First-principles data

| Formula | Symmetry | Theory | Remark | Highest zone-center phonon frequency [cm⁻¹] |
|---|---|---|---|---|
| InGaAlAs₃ | P3m1 | PBE | without LO-TO splitting | 348 |
| PbSrCuO₃ | Imm2 | SevenNet-l3i5 (machine-learned potential) | without LO-TO splitting | 489 |